First-principles data

The reaction O-H* + Pd(acac)2 → O-Pd(acac)* + Hacac (first ligand exchange) on α-cristobalite SiO₂(101) with a single-silanol density of 4.9 nm⁻² (cell area 1.63 nm²) was studied in r2SCAN+rVV10 (remark: so low a frequency is only rough), where its lower bound on the imaginary frequency of the transition state equals 87 cm^-1.